Computed values

With r2SCAN meta-GGA, we obtain for O at the symmetric Σ9 (221)[1-10] tilt GB in Cu (fcc) (interstitial, 5.21 solute atoms/nm²) a minimum O-Cu distance of 2.03 Å, a minimum O–O separation of 2.53 Å, a QTAIM (Bader) atomic charge of the O solute of -1.09 e and an expansion normal to the boundary relative to the clean boundary of 0.17 Å.